* trigonal Cd$_{4}$SnSiO$_{8}$ (space group P3m1, no. 156): optPBE-vdW volume 14.8 Å³ per atom
* rhombohedral ScBiS$_{3}$ (space group R3c, no. 161), biaxially strained by -2% in the (0001) plane: DFT (PBEsol) volume 23.0 Å³ per atom
* monoclinic ZrPt$_{2}$S$_{4}$Te$_{2}$ (space group C2/m, no. 12): r2SCAN+D3(BJ) volume 23.0 Å³ per atom
* Mn5P3 (space group I4/mcm): DFT (PBEsol) volume 10.9 Å³ per atom
* rhombohedral FeMn (space group R$\bar{3}$m, no. 166): MACE-MPA-0 (machine-learned potential) (remark: not the ground state) volume 10.7 Å³ per atom
* MgCd5O6 (space group P31m): SevenNet-l3i5 (machine-learned potential) volume 16.2 Å³ per atom
* orthorhombic AgCu$_{4}$NiSn$_{2}$ (space group Pmm2, no. 25), uniaxial strain ε = -2% along [010]: r2SCAN meta-GGA volume 14.5 Å³ per atom
* trigonal IrCu$_{4}$Ag (space group P3m1, no. 156), uniaxial strain ε = +2% along [11$\bar{2}$0]: DFT-LDA volume 12.6 Å³ per atom
* NaLaIn2Cl6 (space group R3): AM05 volume 32.7 Å³ per atom
* tetragonal Mn$_{2}$FePt$_{2}$CoAl$_{2}$ (space group P$\bar{4}$m2, no. 115): DFT (PBEsol) volume 12.8 Å³ per atom
* tetragonal ordered Si$_{0.5}$Sn$_{0.5}$ (space group I$\bar{4}$, no. 82), biaxially strained by -1.6% in the (001) plane: HSE06 hybrid DFT volume 26.2 Å³ per atom
* trigonal PdPt$_{2}$NiGe$_{2}$ (space group P3m1, no. 156), P = 3 GPa: PET-OMat-S (machine-learned potential) volume 15.0 Å³ per atom
* monoclinic MnNi$_{10}$ (space group C2/m, no. 12): SevenNet-0 (machine-learned potential) volume 10.9 Å³ per atom
* monoclinic Y$_{4}$SnTe$_{4}$ (space group C2/m, no. 12), biaxially strained by +1.5% in the (100) plane: r2SCAN meta-GGA volume 33.8 Å³ per atom
* InAl4P4Sb (space group R3m), +2% biaxial strain in the (0001) plane: DFT (PBEsol) volume 23.7 Å³ per atom
* orthorhombic RbKC$_{2}$O$_{2}$ (space group Cmcm, no. 63), uniaxial strain ε = +1.5% along [010]: DFT (PBEsol) volume 17.4 Å³ per atom